Q: What does r2SCAN on HSE06 geometries give for a complex of W incorporated on the Hf sublattice and a vacancy on the O sublattice in m-HfO2 (charge -1, spin 3/2, on the O site with 3 Hf at a mean 2.08 Å, about C1 symmetry, nucleus: O with 3 Hf at 2.08 to 2.14 Å, 2.82 Å from the atom with the most spin)?
A: The ¹⁷O quadrupolar coupling constant CQ is 1.58 MHz and the integrated spin magnetization in the atom's Voronoi volume is 0.028 electrons.

Task: estimate the r2SCAN on HSE06 geometries result for a complex of C incorporated on the Al sublattice and Zn incorporated on the Al sublattice in α-Al2O3 in #167 (charge +2, spin 1, about C1 symmetry, nucleus: O with 3 Al at 1.79 to 1.88 Å, 2.51 Å from the atom with the most spin).
Answer: ¹⁷O quadrupolar coupling constant CQ 3.33 MHz and integrated spin magnetization in the atom's Voronoi volume 0.105 electrons

Q: What does DD-PBE0 on HSE06 geometries give for Ir incorporated on the Ti sublattice in rutile (TiO2) (charge +2, spin 3/2, about D2h symmetry, nucleus: O with 3 Ti at 1.93 to 2.00 Å, 4.56 Å from the atom with the most spin, mean of 8 alike) (remark: the sign means little, as η is near 1)?
A: The ¹⁷O quadrupolar coupling constant CQ is -1.31 MHz.

Task: estimate the r2SCAN on HSE06 geometries result for Nb on Zr's site next to Y on Zr's site in monoclinic ZrO2 in P21/c (charge -1, spin 1/2, about C1 symmetry, nucleus: O with 3 Zr at 2.12 to 2.29 Å and 1 Nb at 2.20 Å, 2.2 Å from the atom with the most spin) (remark: the sign means little, as η is near 1).
Answer: ¹⁷O quadrupolar coupling constant CQ -1.21 MHz